First-principles data

SrMg6Sn2 (P4/mmm), neutral Mg monovacancy (site 3 of 3), 36-atom cell, chemical potentials of the pure elements; BEEF-vdW (remark: doubtful: it includes the strain energy of another functional's geometry); formation energy 0.70 eV